First-principles data

HSE06 predicts that N$_{\mathrm{O}}$-Si$_{\mathrm{La}}$ in hexagonal La$_2$O$_3$ (charge +1, spin 1/2, on the O site with 6 La at a mean 2.73 Å, about Cs symmetry, nucleus: La with 6 O at 2.35 to 2.88 Å and 1 N at 2.75 Å, 2.75 Å from the atom with the most spin, mean of 2 alike) (remark: this charge is never the stable one; the isotropic part lacks core polarization) has an isotropic hyperfine constant a$_{iso}$ of ¹³⁹La of -15.7 MHz and an anisotropic ¹³⁹La hyperfine coupling constant b (A∥ = a + 2b) of -1.55 MHz.